DFT results

Ni$_{2}$Co$_{2}$Pd$_{2}$Si$_{3}$ (space group Amm2) by SevenNet-0 (machine-learned potential) -> volume 12 A^3/atom
YBaB$_{12}$ (space group P4/mmm) by r2SCAN -> density of states N(E) averaged over approximately E$_{F}$ ± 0.4 eV 0.068 states/eV per atom
HfY$_{5}$N$_{6}$ (space group C2/m), (010) facet, 15.2 Å thin film by optB88-vdW -> vacuum work function 2.5 eV
TiHf$_{3}$S$_{4}$Se$_{4}$ (space group Cm) by HSE06+D3 -> volume 23 A^3/atom